We ran r2SCAN on Ag2HfF8 (P-3m1) (remark: elastically unstable) and found that its 11 component of the elastic stiffness tensor in Voigt notation is 70.5 GPa, its 12 component of the elastic stiffness tensor in Voigt notation is 112 GPa, its 13 component of the elastic stiffness tensor in Voigt notation is 36.9 GPa, its 33 component of the elastic stiffness tensor in Voigt notation is 196 GPa, its 44 component of the elastic stiffness tensor in Voigt notation is 12.1 GPa and its 14 component of the elastic stiffness tensor in Voigt notation is -0.4 GPa. When tetragonal Ga2AuLa3 (P4/mmm) is calculated with r2SCAN, the 11 component of the elastic stiffness tensor in Voigt notation is 82.2 GPa, the 12 component of the elastic stiffness tensor in Voigt notation is 39.2 GPa, the 13 component of the elastic stiffness tensor in Voigt notation is 55.5 GPa, the 33 component of the elastic stiffness tensor in Voigt notation is 63.0 GPa, the 44 component of the elastic stiffness tensor in Voigt notation is 23.4 GPa and the 66 component of the elastic stiffness tensor in Voigt notation is 36.6 GPa. We ran r2SCAN on orthorhombic Al5Pd3Y2 (Ibam) and found that its 11 component of the elastic stiffness tensor in Voigt notation is 173 GPa, its 12 component of the elastic stiffness tensor in Voigt notation is 89.6 GPa, its 13 component of the elastic stiffness tensor in Voigt notation is 64.2 GPa, its 22 component of the elastic stiffness tensor in Voigt notation is 159 GPa, its 23 component of the elastic stiffness tensor in Voigt notation is 86.6 GPa and its 33 component of the elastic stiffness tensor in Voigt notation is 164 GPa. We ran r2SCAN+U on Ag2Mn2Fe(PO4)3 (C2) and found that its 44 component of the elastic stiffness tensor in Voigt notation is 39.9 GPa, its 55 component of the elastic stiffness tensor in Voigt notation is 53.8 GPa, its 66 component of the elastic stiffness tensor in Voigt notation is 31.4 GPa, its 15 component of the elastic stiffness tensor in Voigt notation is 14.8 GPa, its 25 component of the elastic stiffness tensor in Voigt notation is 7.9 GPa and its 35 component of the elastic stiffness tensor in Voigt notation is -1.7 GPa.